With DFT-r2SCAN, we obtain for rhombohedral MgHfO3 in No. 148 an electron Fröhlich parameter αe of 4.79, a polaron binding energy for electrons of 413 meV and a mean polar LO phonon energy of 81 meV.